compound; symmetry; case; method; remark; result
amorphous In-Ga-Zn oxide (In:Ga:Zn = 1:4:1); -; "O atom (bonded to 1 In and 2 Ga; 3.78 Å from the defect) at an O vacancy (charge 0; the missing O was bonded to 1 In and 2 Ga; nearest metals Ga at 1.6 Å, Ga at 1.7 Å, In at 2.0 Å, Ga at 3.0 Å and Ga at 3.3 Å)"; r2SCAN meta-GGA; "not checked against measurements; a learned potential made the glass; with the core hole its sign may differ"; "initial-state contribution to the O 1s binding energy shift from the average over O atoms in the defect-free film -0.58 eV; defect-induced initial-state shift in the O 1s binding energy of the same atom 0.02 eV"
aqueous conversion of [WO2(H2PO4)(OH)(H2O)2] (distorted octahedral, singlet, ligand bound by 1 phosphoryl O, protonated at phosphoryl O ×2) to [WO(H2PO4)(OH)3(H2O)] (octahedral, singlet, ligand bound by 1 phosphoryl O, protonated at phosphoryl O ×2); -; "balanced by liquid water; ligand, in any protonation state: phosphate"; ωB97M-V/SMD//B3LYP-D4 with no outer waters; not checked against measurements; standard ΔG at 25 °C 9.4 kJ mol⁻¹
monoclinic hafnium dioxide; -; Hf-site Cu, -2 charge state, S = 1/2, symmetry close to C1; DD-PBE0 on HSE06 geometries; -; "total copper spin population 0.73 electrons; total hafnium spin population 0.01 electrons; total oxygen spin population 0.26 electrons"
HfZrO4; P-1; P on O's site, an ordered alloy, on the 2i site with 1 Hf + 2 Zr + 1 O neighbours at a mean 2.20 Å, with the pure elements as reservoirs; HSE06 hybrid DFT; "an unsure finite-size correction; not checked against measurements"; charge-state +5 formation energy (E_F at the VB maximum) -6.64 eV
surface step CHCHCHCHCHO* + O* → CHCHCCHCHO* + OH* on the (0001) face of ruthenium; -; -; harmonic transition-state theory on optB88-vdW//rev-vdW-DF2; the same calculation in rev-vdW-DF2 missed its lab check on barriers; "base-10 logarithm of the per-site forward rate constant in s⁻¹ at 200 °C and unit coverages -1.6; base-10 logarithm of the per-site forward rate constant in s⁻¹ at 300 °C and unit coverages 1.0; base-10 logarithm of the per-site forward rate constant in s⁻¹ at 400 °C and unit coverages 2.9; log10 of the reverse rate coefficient in s⁻¹ per surface site at 300 °C, for unit coverages of the reacting species 4.4"
polar orthorhombic (Pca21) HfO2 with uncompensated vacancies on 3.12% of the O sites; -; (111) film at -2% biaxial strain, Hf32O62 cell, lowest unconstrained path found for polarization reversal in 32 formula units; r²SCAN+rVV10; "not checked against measurements; a path that begins at a vacancy wasn't tried"; switching barrier E_b 28.5 meV per formula unit
a 2-atom Rh cluster on fluorinated α-Al2O3(0001), with 15.3 bridging F per nm²; -; lowest form found, unreacted with the surface; r²SCAN+rVV10; this method missed its lab check; "binding energy per atom relative to isolated adatoms (positive = bound) 1.24 eV; adatom detachment energy (one atom, final state an isolated adatom) 2.49 eV; formation energy per metal atom (reference: bulk metal) 4.35 eV; binding energy per atom relative to free atoms (positive = bound) 1.43 eV"
gas-phase reaction Sn(iPr-fmd)2 → Sn(iPr-fmd) + iPr-fmd; -; iPr-fmd: N,N'-diisopropylformamidinato; a collision-limit estimate on r²SCAN-D4//PBE0-D3(BJ); not checked against measurements; "log10 of an upper bound on the high-pressure rate constant in s⁻¹ at 200 °C -10.2; log10 of an upper bound on the high-pressure rate constant in s⁻¹ at 300 °C -4.7; log10 of an upper bound on the high-pressure rate constant in s⁻¹ at 400 °C -0.8"
Zr-substituted wurtzite Al0.75Sc0.25N (cation-site fraction 6.25%) with compensating cation vacancies (cation-site fraction 2.08%); -; (0001) epitaxial film, +2% biaxial strain, alloy modeled by one Al32Sc12Zr3N48 SQS; r²SCAN+rVV10; -; "crystal volume per cation-sublattice site 23.26 Å3; c-to-a ratio 1.440; ū (cell-averaged internal parameter) 0.4153; mean biaxial stress (tension positive) 5.7 GPa"
gaseous Ir(C5Me5); -; name: (pentamethylcyclopentadienyl)iridium; ωB97M-V//ωB97X-D3(BJ); "not checked against measurements; a ground state's spin is unsure"; "first vertical ionization energy 5.78 eV; adiabatic ionization potential 5.66 eV; electron affinity at the fixed neutral geometry 0.74 eV; adiabatic electron affinity (AEA) 0.89 eV"
(0001) facet of LaF3; -; ligand transfer F* + SiHCl(CH3)2 → Cl* + SiHF(CH3)2, which hands Cl to a top La atom (originally bonded to 9 F), 1.33 nm^2 surface supercell; ωB97M-V//r²SCAN+rVV10; not checked against measurements; "initial-state adsorption energy E_ads (negative values indicate binding) -0.65 eV; ΔE (separated reactants → separated products) -0.52 eV; reaction energy to the adsorbed products, referenced to the separated reactants, excluding desorption -0.28 eV"
I-covered Ir(111) at a coverage of 1.3 I atoms/nm², starting from the clean surface; -; removal of one surface atom as Ir(g), 0.76 nm^2 surface supercell; RPBE//r²SCAN+rVV10; "not checked against measurements; an upper bound"; lowest-energy removal cost among the sites examined, any ligands taken off the surface 7.73 eV